Simulation summary

PW91 run on TlSe-type TlInTe2 (I4/mcm), (101) surface, 10.7 Å film (remark: doubtful: it includes the strain energy of another functional's geometry) finished: γ_surf = 0.38 J m⁻²
PET-OMat-S (machine-learned potential) run on Co (Fm-3m), (111) surface, d_slab = 6.1 Å finished: γ_surf = 2.10 J m⁻²; vs expt.: Co (Fm-3m): mean surface energy 2.282 J/m² (high temperature, near melting point)
DFT (r2SCAN) run on GaAl4P5 (I-4m2), (100) surface, 7.8 Å film (remark: doubtful: it includes the strain energy of another functional's geometry) finished: γ_surf = 1.01 J m⁻²
DFT (PBEsol) run on ZrTiN2O (Cc), (010) surface, d_slab = 5.4 Å (remark: doubtful: it includes the strain energy of another functional's geometry) finished: γ_surf = 1.44 J m⁻²
DFT (PBEsol) run on BiVO4 (P4/nbm), (100) surface, d_slab = 5.6 Å finished: γ_surf = 0.18 J m⁻²
PBE+U run on anatase (TiO2), (110) surface, d_slab = 4.0 Å (remark: doubtful: it includes the strain energy of another functional's geometry) finished: γ_surf = 1.67 J m⁻²; vs expt.: TiO2 (anatase, I41/amd): mean surface energy 0.74 J/m² (anhydrous surface)
DFT (PBEsol) run on Cd4SSeTe2 (Cm), (010) surface, 6.6 Å film finished: γ_surf = 0.30 J m⁻²
revTPSS run on LiSi2N3 (Cmc21), (110) surface, d_slab = 9.2 Å (remark: doubtful: it includes the strain energy of another functional's geometry) finished: γ_surf = 1.75 J m⁻²